Simulation summary

Ta(NH)Cl3 adsorbed on N-terminated ε-TaN(10-11) / r²SCAN+rVV10//rev-vdW-DF2 (remark: the same calculation in rev-vdW-DF2 missed its lab check; some starts fell apart, so it may be short-lived) / formation energy referenced to solid Ta and gas-phase HCl, NH<sub>3</sub> and H<sub>2</sub> -7.71 eV
planar-constrained hexagonal h-GaN with 16.7% of the cations replaced by Ca and 16.7% by Ti, stress-free, one quasi-random Ga32Ca8Ti8N48 cell / r2SCAN meta-GGA (remark: not checked against measurements) / ΔE vs. wurtzite (B4) 281.4 meV per formula unit
elementary step cyclo[CH(O)CH<sub>2</sub>CH<sub>2</sub>CHCHCH]* + O* -> cyclo[CH(O)CH<sub>2</sub>CHCHCHCH]* + OH* on the Mo(110) surface / harmonic transition-state theory on rev-vdW-DF2 (remark: this method missed its lab check on barriers) / log10 k<sub>fwd</sub> (s⁻¹ per site, unit coverages) at 200 °C -1.3 / log10 k<sub>fwd</sub> (s⁻¹ per site, unit coverages) at 300 °C 1.1 / log10 k<sub>fwd</sub> (s⁻¹ per site, unit coverages) at 400 °C 2.9 / log10(k<sub>rev</sub>/s⁻¹) at 300 °C, per site at unit coverages 5.9
bare cobalt(0001), reaction [C4H9S]* + Ru(EtCp)2 → EtCp* + [C4H9S]Ru(EtCp) (Ru(EtCp)2 = bis(ethylcyclopentadienyl)ruthenium) at a full inhibitor layer of butanethiol (bound by BuSH → C4H9S* + ½ H2; 6.1 per nm²), less one molecule per cell,, 1.47 nm² cell / r²SCAN+rVV10 (remark: not checked against measurements; a structure isn't fully relaxed; an inhibitor lifts off the surface, over an unknown barrier; from a constrained structure, not a true saddle) / transition-state energy referenced to the reactants at infinite separation 3.24 eV / activation energy from the adsorbed state 3.82 eV